First-principles data

Formula & Symmetry & Case & Theory & Result \\
\hline
TaNbC & Cm & - & HSE06 & compression modulus 278 GPa \\
BaBi$_{2}$O$_{4}$ & C2/m & - & HSE06+D3(BJ) & computed minimum vertical band gap 3.703 eV \\
NaDyS$_{2}$ & R$\bar{3}$m & under biaxial strain of -2% in the (11$\bar{2}$0) plane & GGA-PBEsol & total magnetic moment per atom 1.25 Bohr magnetons per atom \\
Mo$_{4}$Se$_{7}$S & Cm & in the unit cell of Zr$_{4}$Se$_{7}$S & r²SCAN & electronic DOS in a window of about ±0.4 eV centered on the Fermi energy 0.712 states/eV per atom; spin polarisation of the electronic states near the Fermi level 10.05 %; maximum site-projected spin moment 1.075 μ_B \\